{"compound": "CuMoS₂", "space_group": "#1", "method": "r2SCAN+rVV10", "formation energy [eV/atom]": -0.58}
{"compound": "AgBr (silver bromide)", "space_group": "#216", "method": "DFT (r2SCAN)", "max. harvester FoM e31,f²/ε [GPa]": 3.8}
{"compound": "delta-Ni2Al3", "space_group": "P-3m1", "method": "DFT (r2SCAN)", "cell volume per atom [A^3/atom]": 13.5}
{"compound": "Y₂O₃ (yttrium oxide)", "space_group": "#148", "system": "NSP calculation", "method": "r2SCAN+U", "density [g/cc]": 5.00, "measured": "Y2O3 (Ia-3): density = 5.01 g/cm³ (theoretical density)"}
{"compound": "Si₃ON₃Cl", "space_group": "#14", "system": "NSP calculation", "method": "r2SCAN+rVV10", "density [g/cc]": 2.48, "cohesive energy Ec [eV/atom]": 5.75}
{"compound": "KBC2O6", "space_group": "C2", "method": "hybrid DFT (HSE06)", "calculated band gap [eV]": 7.62}
{"compound": "IrMoO₆", "space_group": "#14", "method": "DFT (r2SCAN)", "formation energy [eV/atom]": -1.27}
{"compound": "GaTa₃N₆", "space_group": "#8", "method": "DFT (r2SCAN)", "calculated band gap [eV]": 2.08}